Computed values

## ilmenite-type CuVO3 in R-3, Bi substituting for V, 1 in 8
DFT-r2SCAN results
lattice constant a: 5.053 Å
unit-cell parameter c: 13.92 Å
⟨d⟩ from the doped site to its 3 NNs: 2.206 Å
volumetric strain based on volume per atom: 4.096 %

## triclinic Pt1 S3 Se1 Te1 in P1
RPA@r2SCAN results
remark: doubtful: it includes the strain energy of another functional's geometry
alloy formation enthalpy from the C2/m parent compounds PtTeSe4 and PtTeS4: 3.869 meV per atom

## tetragonal Cl6 K2 Mn1 Na1 in I4/m, Cs substitutional on K, 1 in 6
r2SCAN+rVV10 results
theoretical widest gap in the density of states around EF: 1.387 eV
theoretical E_LUMO − E_HOMO: 0.608 eV

## tetragonal Ca1 Ir2 Sc1 Ta1(100) surface in I-4m2, 4.3 Å film
r2SCAN+rVV10 results
surface energy σ: 1.72 J m⁻²

## TaNiB in Cmcm
SG4 results
mean atomic volume: 10.9 Å³/atom

## triclinic Br2 Pd1 Se6 in P-1, S substitutional on Br, 1 in 6
r2SCAN+D3(BJ)-ATM results
theoretical widest gap in the density of states around EF: 0.506 eV
theoretical E_LUMO − E_HOMO: 0.149 eV

## tetragonal C1 Ti1 V1(100) surface in I-4m2, 8.2 Å film
WC results
E_vac − EF: 3.44 eV

## orthorhombic Cs3 K1 Rb2 S6 in Imm2
TASK results
effective mass of electrons: 1.43 m₀